formula, case, method, remark, ¹⁷O quadrupolar coupling constant C_Q [MHz]
melt-quenched amorphous InGaZnO4 (quench rate 270 K/ps), "O atom (bonded to 1 In, 2 Ga and 1 Zn; 2.68 Å from the defect) at an O vacancy holding two H (charge +2; as one H on metal and a hydroxyl; the missing O was bonded to 2 In and 2 Zn; nearest metals Zn at 1.7 Å, Zn at 1.9 Å, In at 2.9 Å, In at 3.4 Å and Ga at 3.5 Å)", LAK on r2SCAN geometries, such values missed their lab check; a learned potential made the glass; includes a lasting rearrangement of the glass, 2.74